DFT results

r2SCAN run on tetragonal Zr₃Si [P4₂/n], at 300 K finished: median mean free path (MFP) of heat-conducting phonons = 55 nm, median speed of heat-carrying phonons = 2.9 km s⁻¹, median lifetime of heat-carrying phonons = 20 ps